DFT (r2SCAN) run on amorphous In-Ga-Zn oxide (In:Ga:Zn = 1:2:1), In atom (neighbours O at 2.03, 2.10, 2.13, 2.23 and 2.31 Å; nearest metal Ga at 2.86 Å; 4.9 Å from the defect) at an O vacancy holding one H (charge 0; as H on metal; the missing O was bonded to 1 In and 2 Ga; nearest metals Ga at 1.9 Å, In at 2.1 Å, Ga at 2.6 Å, Zn at 2.7 Å and In at 3.3 Å) (remark: not checked against measurements; a learned potential made the glass; this method's Ga and In couplings were 30 to 70% too small in two measured radicals; the isotropic part lacks core polarization; this form is never the stable one in HSE06) finished: isotropic ¹¹⁵In HFCC = 79.9 MHz, principal hyperfine parameter A_ii of ¹¹⁵In (smallest in magnitude) = 76.0 MHz, ¹¹⁵In hyperfine coupling tensor principal component (intermediate in magnitude) = 76.9 MHz, ¹¹⁵In A-tensor principal value (largest by absolute value) = 86.7 MHz
harmonic transition-state theory on rev-vdW-DF2 run on elementary step cyclo[CH2CH2CH2CH2CH2]* → cyclo[CH2CH2CH2CH2CH]* + H* on the Mo(321) surface (remark: this method missed its lab check on barriers) finished: log10 k_fwd (s⁻¹) at 200 °C = 10.6, log10 k_fwd (s⁻¹) at 300 °C = 11.0, log10 k_fwd (s⁻¹) at 400 °C = 11.2, lg(k_rev/s⁻¹) at 300 °C, site-normalised, unit coverages = 1.1, base-10 logarithm of the reactive sticking coefficient at 300 °C = -0.5
r2SCAN-D4/SMD//B3LYP-D4 run on Si–N bond-breaking reaction of Si(NH2)2(OH)-NHSiH3 (a cluster representing silicon nitride) with HF and acetic acid in water, 3 extra explicit H2O, [preassociated etchant] = 1 M, associative mechanism (remark: this method missed its lab check) finished: reactant-complex free energy at 25 °C, referenced to the free reactants = -25.5 kJ mol⁻¹, Gibbs free energy of the first transition state (Si-F bond formation) relative to the separated reactants at 25 °C = -4.6 kJ mol⁻¹, G(first intermediate, adduct) − G(separated reactants) at 25 °C = -55.4 kJ mol⁻¹, ΔG of the second intermediate vs. separated reactants (adduct, 25 °C) = -74.4 kJ mol⁻¹, ΔG(isolated reactants → TS3) at 25 °C with the Si-O bond forming in TS3 = -42.7 kJ mol⁻¹, ΔG(INT3, adduct) vs. separated reactants at 25 °C = -65.1 kJ mol⁻¹
DFT (r2SCAN) run on amorphous In-Ga-Zn oxide (In:Ga:Zn = 1:4:1), O atom (bonded to 4 Ga; to 3 Ga without the defect; 2.08 Å from the defect) at an O vacancy (charge +2; the missing O was bonded to 3 Ga; nearest metals Ga at 1.8 Å, Ga at 2.1 Å, Ga at 2.3 Å, In at 2.8 Å and Ga at 3.3 Å) (remark: not checked against measurements; a learned potential made the glass; includes a lasting rearrangement of the glass; without the cell's charged background, about 0.2 eV higher per unit of positive charge; with the core hole its sign may differ) finished: initial-state O 1s core-level shift (CLS) from the mean O binding energy in the defect-free film = 0.23 eV, O 1s binding energy shift without final-state effects, relative to the same atom in the absence of the defect = 0.78 eV
r2SCAN+rVV10 run on OH-functionalized Si(100)-(2×1) with one OH/H pair on each dimer, identically oriented throughout the row, reaction O-H* + MgCp2 → O-Mg(C5H5)* + CpH (first ligand exchange), simulation box cross-sectional area: 1.18 nm2 (remark: not checked against measurements; a ligand has slipped in that state) finished: E_ads before reaction (negative = bound) = -0.74 eV
PBEsol on HSE06 geometries run on monoclinic hafnium oxide, O self-interstitial (O_{i}), charge +1, spin 1/2, about C1 symmetry, nucleus: Hf with 8 O at 2.08 to 2.28 Å, 2.17 Å from the atom with the most spin finished: atomic spin population (Voronoi partitioning) = -0.009 electrons
PBEsol + Boltzmann transport run on L12 Al3Lu (Pm-3m) (remark: the same calculation in r2SCAN missed its lab check) finished: phonon-limited electron mean free path at 295 K, calculated as ρλ divided by the phonon-limited resistivity = 17.1 nm, current-weighted electron mean free path at 295 K = 18.6 nm
RPBE run on interstitial N at the (211) twin boundary in θ-CuAl2, GB solute coverage = 1.36 atoms nm⁻² (remark: not checked against measurements; may include another fault beside the boundary) finished: ΔE_seg, most stable site, referenced to the like site in bulk CuAl2 (negative for binding) = -0.24 eV